Computed values

compound & symmetry & case & functional & remark & result \\
\hline
Hf1 S3 Te1 Zr1 & P3m1 & - & r2SCAN+rVV10+SOC & - & near-Fermi-level density of states (DOS, window half-width ≈ 0.2 eV) 0.219 states/eV per atom \\
La4Ag3Zn & P4/mmm & at 2 GPa & PBEsol & - & lowest zone-centre optic mode frequency (negative when imaginary) 40.10 cm-1 \\
intermetallic Ti$_{2}$Sn & P6$_{3}$/mmc & - & LDA & doubtful: the average over energy may be far from the value at the Fermi level itself, and can even change the other way & near-Fermi-level density of states (DOS, window half-width ≈ 0.2 eV) 0.592 states/eV per atom \\
potassium sodium lithium phosphide KNaLiP & R3m & - & TASK & - & computed electronic band gap 1.90 eV \\
strontium bismuth oxide SrBi$_{2}$O$_{4}$ & R$\bar{3}$m & +3% uniaxial strain along [11-20] & PBEsol+D3(BJ) & - & atomic volume 18.7 A^3/atom \\
intermetallic IrCo$_{7}$ & Fm$\bar{3}$m & - & HSE06 & - & net spin moment 1.93 μB per atom \\
molybdenum nitride MoN & P6$_{3}$/mmc & +1.5% uniaxial strain along [0001] & PBEsol & - & resistivity ρ at 300 K 15.8 μΩ cm \\
Au2 K1 Rb1 S1 Se1 & Amm2 & -1% biaxial strain in the (001) plane & PBEsol & - & static dielectric constant ε$_{0}$ 9.2 \\